Simulation summary

| Crystal | Symmetry | Case | Theory | Remark | Electron effective mass m* [m0] |
|---|---|---|---|---|---|
| InScY$_{6}$N$_{8}$ | P2/m | ε$_{biax}$ = +1% in the (001) plane, all other strains zero | optB88-vdW | - | 0.25 |
| Hf$_{2}$BiKO$_{6}$ | P4/mmm | - | LDA | - | 0.42 |
| vacancy-ordered double perovskite SnCs$_{2}$Cl$_{6}$ | - | - | r2SCAN | - | 0.61 |
| TiSnBa$_{2}$O$_{6}$ | P4/mmm | - | PBE | - | 0.29 |
| Al$_{2}$AsSb | P3m1 | - | revPBE | doubtful: the gap is so narrow that the bands may be inverted | 0.09 |
| AlGa$_{2}$P$_{2}$As | P3m1 | -2.4% biaxial strain parallel to (0001) | PBEsol | - | 0.34 |
| AlIn$_{2}$PSb$_{2}$ | I$\bar{4}$m2 | - | LDA | doubtful: the gap is so narrow that the bands may be inverted | 0.03 |
| SnBi$_{2}$PbO$_{6}$ | R3 | +2% biaxial strain parallel to (10$\bar{1}$0) | LDA | doubtful: the k-points may have missed a band edge, or a crossing of bands | 0.79 |